DFT results

According to r2SCAN meta-GGA, the (11-20) surface of NaLiBe2P2 in P-3m1 (9.1 Å film) has a surface energy of 0.78 J/m2.
At the PET-OMat-S (machine-learned potential) level, Hg2CdSTe2 in Imm2 shows a formation energy of -0.26 eV/atom.
At the r2SCAN meta-GGA level, ZnSiO3 in Ibam shows a lattice constant a of 9.375 Å, a lattice constant b of 10.87 Å, a lattice constant c of 5.483 Å, a mean distance to the nearest neighbour of 1.684 Å and a mean distance from Si to its 4 nearest neighbours of 1.623 Å.
According to DFT (PBEsol), a (10-10) slab of AlPd6La2 in P-3m1 (5.0 Å thick) has a work function of 3.74 eV.